Calculated properties

At the r2SCAN+D3(BJ)-ATM level, Y3Se2(10-11) surface (space group #167) (slab thickness = 11.3 Å) shows a density of states N(E) averaged over approximately E_F ± 0.2 eV of 0.787 states/eV per atom. According to r2SCAN, NbW2 (space group #164) has a density of states N(E) averaged over approximately E_F ± 0.2 eV of 0.417 states/eV per atom. At the r2SCAN level, nickel monoselenide(101) surface (space group #136) (slab thickness = 9.3 Å) shows a mean distance to the closest neighbouring atom of 2.267 angstrom, a film thickness t from the outermost nuclear positions of 7.915 angstrom and a minimum atomic pair distance r_min of 2.241 angstrom. At the HSE12 level, neutral H in an interstitial position (H_i) in Hf6PtAl2 (space group #189) (supercell of 27 atoms) shows a density of states N(E) averaged over approximately E_F ± 0.4 eV of 0.470 states/eV per atom. According to r2SCAN+SOC, PdSnF6 (space group #163) (remark: doubtful: the average over energy may be far from the value at the Fermi level itself, and can even change the other way) has a density of states N(E) averaged over approximately E_F ± 0.4 eV of 0.628 states/eV per atom. At the r2SCAN level, PdCuAsO (space group #129) (remark: doubtful) shows an E_form of -0.4 eV per atom. At the vdW-DF2 level, a neutral Pd vacancy (V_Pd) (site 3 of 3) in Ba2SrPd4Sn3 (space group #115) (30-atom host supercell, chemical potentials taken from the elemental phases) (remark: doubtful: it includes the strain energy of another functional's geometry) shows a formation enthalpy of 0.8 eV. At the r2SCAN level, a neutral Ga vacancy (V_Ga) (site 2 of 5) in Ga5Al3P2As6 (space group #6) (32-atom host supercell, chemical potentials taken from the elemental phases) (remark: doubtful) shows a formation enthalpy of 3.8 eV. At the r2SCAN+rVV10 level, columbium(10-10) surface (space group #194) (slab thickness = 14.1 Å) shows a density of states N(E) averaged over approximately E_F ± 0.2 eV of 0.984 states/eV per atom. At the HSE06 level, Pd3Au7 (space group C2/m) shows an E_form of -0.1 eV per atom. According to PET-OMAD-S (machine-learned potential), HfZr2N(010) surface (space group #71) (slab thickness = 8.8 Å) has a surface formation energy of 1.6 J m-2. According to PBEsol, the (110) surface of Cd2ZnSSe2 (space group Cmc21) (6.2 Å film) has an electron affinity χ of 3.9 eV.